Sr<sub>2</sub>ZrPbO<sub>6</sub> [#87] was studied in DFT-PBEsol, where its theoretical smallest valence-to-conduction band gap at the same k-point equals 2.408 eV.

TiTa<sub>4</sub>Fe<sub>5</sub> [#123] (ε<sub>biax</sub> = -2.4% in the (001) plane) was studied in DFT-PBEsol, where its strain component in the direction normal to (001) equals 2.634 %.

Within PET-OMat-S (machine-learned potential), CoNi5 [Cmmm] is found to have a ΔH<sub>f</sub> of 0.00 eV/atom.

SrMg<sub>6</sub>Al<sub>2</sub> [#123] was studied in rSCAN, where its atomic volume equals 24.2 Å³ per atom.

HfPdAgAl [#216] was studied in DFT-r2SCAN, where its ΔH<sub>f</sub> equals -0.48 eV/atom.

LaYScAlO<sub>6</sub> [#146] (-1.5% axial strain along [11-20] at fixed cross-section) was studied in DFT (LDA), where its elastic strain energy equals 2.711 meV/atom and its stress along the uniaxial loading direction (positive for tension) equals -4.903 GPa.

Within r2SCAN+SOC, Au<sub>2</sub>SnSb<sub>2</sub> [#166] (+3% biaxial (0001) strain at constant perpendicular cell length) is found to have a density of states within about 0.2 eV of the Fermi energy of 0.452 states/eV per atom.

Within AM05, TlSe-type InGaSe2 [I4/mcm] (+2.4% uniaxial strain along [110], other dimensions held) is found to have a theoretical bandgap of 0.00 eV.

NiBiF<sub>5</sub> [#15] (↑↓↑↓ spin order) was studied in DFT-HSE06, where its largest on-site spin moment equals 1.788 Bohr magnetons and its total energy relative to the ferromagnetically initialised calculation equals -11.69 meV per Ni atom.

Within DFT (LDA), MnHgTe<sub>2</sub> [#166] (noncollinear tetrahedral spin configuration) is found to have a density of states within about 0.4 eV of the Fermi energy of 0.624 states/eV per atom and a largest on-site spin moment of 2.819 Bohr magnetons.

Within evGW@r2SCAN, Y<sub>3</sub>AlTe<sub>6</sub> [#148] (pressurized to 1 GPa) is found to have a theoretical smallest valence-to-conduction band gap at the same k-point of 2.102 eV.

Within PET-OMat-S (machine-learned potential), MnBeSe<sub>2</sub> [#122] (remark: not the ground state) is found to have a lowest zone-center optical phonon frequency (negative if imaginary) of 73.87 1/cm.

Li<sub>4</sub>Nb<sub>4</sub>SO<sub>7</sub> [#8] (ε<sub>biax</sub> = +0.75% in the (001) plane) was studied in BEEF-vdW, where its reciprocal of the direction-averaged inverse hole effective mass equals 0.753 m0.

InGeBi [#62] (lattice fixed to that of InSnBi) was studied in DFT-PBEsol, where its density of states within about 0.4 eV of the Fermi energy equals 0.491 states/eV per atom.

Within HLE17, Hf3ZrCu4 [P4/mmm] is found to have a density of states within about 0.2 eV of the Fermi energy of 0.868 states/eV per atom and a spin polarization near E<sub>F</sub> of -15.27 %.

Sr<sub>3</sub>Fe<sub>3</sub>Si<sub>2</sub>NbO<sub>14</sub> [#150] (parallel magnetic moments) was studied in DFT-HSE06, where its net spin moment equals 0.65 Bohr magnetons per atom.

Within DFT-HSE06, Ru2CuAl [P4/mmm] is found to have a theoretical bandgap of 0.00 eV.

Within r2SCAN+rVV10, C14H24CoN2O15As4 [C2/c] is found to have an atomic volume of 10.0 Å³ per atom.

monoclinic Mo2ReS4Se2 [Cm, #8] ((001) plane strained biaxially by +1.5%) was studied in rev-vdW-DF2, where its atomic volume equals 19.0 Å³ per atom.

Ag<sub>2</sub>HgGeSeTe<sub>3</sub> [#8] (ordered, space group Cm, 50% unlike pairs) was studied in DFT-r2SCAN, where its cell parameter a equals 8.877 Å, its lattice constant b equals 8.897 Å, its cell parameter along the c axis equals 7.589 Å, its D<sub>calc</sub> equals 6.436 g/cm³ and its average nearest-neighbour interatomic distance equals 2.590 Å.

Na3VTe4 [I-43m] was studied in HSE03, where its theoretical bandgap equals 0.72 eV.

Al<sub>2</sub>Te<sub>3</sub> [#109] was studied in BLYP, where its CBM effective mass equals 0.40 m0.

Within DFT-r2SCAN, Ga<sub>4</sub>PAsSb<sub>2</sub> [#38] (pressurized to 1 GPa) is found to have a cell parameter a of 4.116 Å, a lattice constant b of 8.226 Å, a cell parameter along the c axis of 11.65 Å, a D<sub>calc</sub> of 5.290 g/cm³ and an average nearest-neighbour interatomic distance of 2.470 Å.

Within PET-OMat-S (machine-learned potential), Ge<sub>2</sub>Si<sub>2</sub>C [#44] (ε<sub>biax</sub> = -3.6% in the (100) plane) is found to have an elastic strain energy of 28.62 meV/atom and an average of the two in-plane principal stresses (tension taken as positive) of -7.442 GPa.

Within HSE06+D3, C<sub>7</sub>H<sub>8</sub>O<sub>2</sub>Te [#2] is found to have a theoretical bandgap of 2.98 eV.

Sc<sub>4</sub>Au<sub>3</sub>Zn [#123] was studied in DFT-PBEsol (remark: without LO-TO splitting), where its top zone-centre optical mode equals 246 1/cm.

Within PET-OMat-S+D3(BJ) (machine-learned potential), Cd<sub>2</sub>Mn<sub>2</sub>SSe<sub>3</sub> [#1] (uniaxial strain ∥ [001]: +2.4%) is found to have an atomic volume of 25.8 Å³ per atom.

Fe<sub>2</sub>Pt<sub>3</sub>Co<sub>7</sub> [#12] was studied in SOGGA, where its net spin moment equals 1.58 Bohr magnetons per atom.

Ca<sub>2</sub>IrBiO<sub>6</sub> [#148] was studied in DFT-HSE06 (remark: doubtful: the run may have ended in a false, metastable or unconverged electronic or spin state), where its ΔH<sub>f</sub> equals -1.65 eV/atom.

Within SevenNet-0 (machine-learned potential), LiCoN [#31] is found to have a bulk modulus of 110 GPa.

Within DFT-PBEsol, Ti<sub>3</sub>VCrN<sub>5</sub> [#160] (ε<sub>biax</sub> = -1% in the (0001) plane) is found to have a net spin moment of 0.20 Bohr magnetons per atom.

Within HISS, CoCu<sub>2</sub>In<sub>4</sub> [#166] is found to have a density of states within about 0.2 eV of the Fermi energy of 0.277 states/eV per atom, a spin polarization near E<sub>F</sub> of 18.10 % and a largest on-site spin moment of 1.758 Bohr magnetons.